Simulation summary

| formula | space group | functional | net magnetization [μB/atom] |
|---|---|---|---|
| Tl4Nb4O13 | R3m | r2SCAN+rVV10 | 0.10 |
| Na2SnBi | P4/mmm | r2SCAN+rVV10 | 0.00 |